Hf0.5Zr0.5O2 in the tetragonal P42/nmc structure with Al replacing 12.5% of the cations, charge-balanced by vacancies on 3.12% of the O sites (εxx = εyy = -2% referred to the polar phase's (111) plane, this phase's own lowest-energy orientation, one SQS realization, Hf14Zr14Al4O62) was studied in r²SCAN+rVV10 (remark: not checked against measurements; the tetragonal cell is distorted, and is tetragonal only on average), where its shortest edge of the pseudocubic cell equals 5.018 Å, its middle edge of the pseudocubic cell equals 5.052 Å and its longest edge of the pseudocubic cell equals 5.133 Å. P21/c-phase HfO2 with 3.12% of the cation sites taken by V and 1.56% of the anion sites taken by N (zero external stress, random alloy modelled by one Hf31VO63N SQS) was studied in HSE06 (remark: not checked against measurements), where its shortest edge of the pseudocubic cell equals 5.124 Å, its middle edge of the pseudocubic cell equals 5.161 Å and its longest edge of the pseudocubic cell equals 5.300 Å.